First-principles data

Si (silicon) (space group Fd-3m), cleavage fracture on a (100) plane decorated with As_Si substitutional defects, arsenic sheet concentration 1.69/nm², equivalent to 1 in every 4 primitive planar cells, neutral supercell, split at an interlayer distance of 1.36 Å by DFT (r2SCAN) (remark: on a k-mesh that may miss the band edges) → computed band gap (at a rigid opening of 0.25 Å) 0.00 eV, computed band gap (at a rigid opening of 0.45 Å) 0.00 eV, computed band gap (at a rigid opening of 0.65 Å) 0.00 eV, computed band gap (at a rigid opening of 0.9 Å) 0.00 eV, computed band gap (at a rigid opening of 1.4 Å) 0.00 eV, computed band gap (at a rigid opening of 2.2 Å) 0.00 eV